Calculated properties

Formula; Symmetry; System; Theory; Result
PdRb₂Te₂; Immm; (110) facet; r²SCAN+rVV10; E_vac − E_VBM 3.53 eV
double perovskite FeMn₂SbO₆; -; (11-3) facet; r²SCAN+U; specific surface energy 1.23 J/m2
Lu₂SrO₄; Cmcm; (110) facet; r2SCAN; specific surface energy 1.27 J/m2
orthorhombic CuGeO₃; -; -; r2SCAN; net magnetization 0.00 μB per atom